{"formula": "Sc3InAlN5", "sg": "Imm2", "xc": "HSE06", "remark": "without LO-TO splitting", "top optical phonon [cm-1]": 710}
{"formula": "Ta2TiSi3C6", "sg": "#156", "case": "shear strain of +2.4% between the [0001] and [11-20] directions", "xc": "PBEsol", "remark": "without LO-TO splitting", "top optical phonon [cm-1]": 769}
{"formula": "RbCa2Cl5", "sg": "#71", "xc": "PET-OMAD-S (machine-learned potential)", "remark": "without LO-TO splitting", "top optical phonon [cm-1]": 252}
{"formula": "Ge3O4", "sg": "#14", "case": "uniaxially strained by +1.5% along [001]", "xc": "r2SCAN+rVV10", "remark": "without LO-TO splitting", "top optical phonon [cm-1]": 788}
{"formula": "LaCuS2", "sg": "#156", "case": "shear strain of +0.75% between the [0001] and [1-100] directions", "xc": "HSE06", "remark": "without LO-TO splitting", "top optical phonon [cm-1]": 311}
{"formula": "NbRhIr2", "sg": "#123", "xc": "r²SCAN", "remark": "without LO-TO splitting", "top optical phonon [cm-1]": 205}
{"formula": "Zr3C2Si", "sg": "P63/mmc", "xc": "PET-MAD-S 1.6 (machine-learned potential)", "remark": "without LO-TO splitting", "top optical phonon [cm-1]": 625}
{"formula": "Cd2Zn4SeS5", "sg": "P1", "case": "+3% uniaxial strain along [001]", "xc": "PBEsol", "remark": "without LO-TO splitting", "top optical phonon [cm-1]": 319}